First-principles data

crystal, space group, method, result
C19H15NO5, P-1, r2SCAN+rVV10, formation energy -0.22 eV per atom
SrYNpO6 (strontium yttrium neptunium oxide), P-31c, r²SCAN, distance to the next valence band 0.03 eV
Sr2Ti2O5 (strontium titanium oxide), P4/mmm, r2SCAN+U, log moment slope with log volume 3.80; hydrostatic bulk modulus 130 GPa
TlSeO2F, P2_1/m, r2SCAN+rVV10, field gradient Vzz (Tl) -2.71 ×10²¹ V/m²; field gradient's asymmetry (Tl) 0.36; field gradient Vzz (Se) -39.5 ×10²¹ V/m²; field gradient's asymmetry (Se) 0.82; field gradient Vzz (O) 12.3 ×10²¹ V/m²; field gradient's asymmetry (O) 0.44
Cs2AmTe3O12, R-3m, r2SCAN shifted to the HSE06 gap, refractive index at long wavelengths 1.87; electronic permittivity 3.48; refractive index at 589 nm 1.91; birefringence at long wavelengths 0.083; birefringence at 589 nm 0.105; Abbe number 25
Cs3HgCd2F9 (cesium mercury cadmium fluoride), P-3m1, r²SCAN, volume 18.4 Å³ per atom
LiTl2MnF6 (lithium thallium manganese fluoride), I4/mmm, r2SCAN+U, "electrons per atom (filled shells, Tl 6s) 1.9; band centre from the valence band top (filled shells, Tl 6s) -1.93 eV; electrons per atom (filled shells, Tl 6p) 0.5; band centre from the valence band top (filled shells, Tl 6p) -3.56 eV; electrons per atom (filled shells, Mn 3d) 4.8; band centre from the valence band top (filled shells, Mn 3d) -3.70 eV"
Y2RuSnC (yttrium ruthenium tin carbide), P4/mmm, r²SCAN, field gradient Vzz (Sn) -15.1 ×10²¹ V/m²; field gradient's asymmetry (Sn) 0.00; field gradient Vzz (C) -2.87 ×10²¹ V/m²; field gradient's asymmetry (C) 0.00
C13H15N3S, Cc, r2SCAN+rVV10, field gradient Vzz (S) -21.3 ×10²¹ V/m²; field gradient's asymmetry (S) 0.87; quadrupole coupling size (S) 35.8 MHz; highest NQR line (S) 20.0 MHz
Y5Fe2S2, Cmcm, r²SCAN, largest spin moment within a sphere 2.38 μB
Sc2VC2 (scandium vanadium carbide), C2/c, r²SCAN, mean Bader basin volume (Sc) 11.8 Å³; mean Bader basin volume (V) 13.4 Å³; mean Bader basin volume (C) 15.4 Å³
GdLuS3 (gadolinium lutetium sulfide), Cmcm, r²SCAN, electron effective mass 0.57 electron masses
Sc6PtAs2Se3, C2/m, r²SCAN, interband ε2 (3 eV) 8.0; interband ε2 (5 eV) 10
intermetallic CaTiRh, P4/nmm, r²SCAN, mean Bader basin volume (Ca) 16.5 Å³; mean Bader basin volume (Ti) 12.0 Å³; mean Bader basin volume (Rh) 38.3 Å³
ZrCuZn, P-62m, r²SCAN, volume 16.1 Å³ per atom
silicon, P2_1/m, r²SCAN, formation energy 0.04 eV per atom
Cs2AgPuCl6, Fm-3m, r2SCAN+rVV10, magnetisation 0.19 T
Cs2LiVI6 (cesium lithium vanadium iodide), C2/m, r2SCAN+U+rVV10, energy above hull 0.0 meV/atom; density 4.68 g/cm³; formation energy with spin-orbit coupling -1.243 eV/atom
intermetallic BaAu4Ga4, P4_2/nmc, r²SCAN, plasma frequency 4.70 eV; rms Fermi velocity 6.70 ×10⁵ m/s; resistivity times mean free path 16.3 ×10⁻¹⁶ Ω m²; lowest plasma frequency 4.00 eV; highest plasma frequency 5.02 eV; resistivity times mean free path along best axis 14.3 ×10⁻¹⁶ Ω m²
CrTiTe4 (chromium titanium telluride), C2/m, r2SCAN+rVV10, resistivity times mean free path along worst axis 52.9 ×10⁻¹⁶ Ω m²; spin polarisation of current 3 %
intermetallic SrCaMg2In4, R-3m, r²SCAN, quadrupole coupling size (Ca) 0.727 MHz; highest NQR line (Ca) 0.156 MHz; field gradient Vzz (Mg) 1.59 ×10²¹ V/m²; field gradient's asymmetry (Mg) 0.00; quadrupole coupling size (Mg) 7.63 MHz; highest NQR line (Mg) 2.29 MHz
Y6Ru2Ag, Immm, r²SCAN, unscreened plasma energy of free electrons 1.55 eV; least unscreened plasma energy over polarisations 1.28 eV; lowest plasmon 11.31 eV; plasmonic quality −ε1/ε2 at 633 nm 0.06; sunlight absorbed by an opaque piece 42 %; daylight through a 10 nm film 22 %
intermetallic Ta3VRu2, Cmmm, r²SCAN, resistivity times mean free path along worst axis 21.8 ×10⁻¹⁶ Ω m²
intermetallic Mg3Ti2Al18, Fd-3m, r²SCAN, mean Bader charge (Mg) 1.51 e; mean Bader charge (Ti) 0.75 e; mean Bader charge (Al) -0.34 e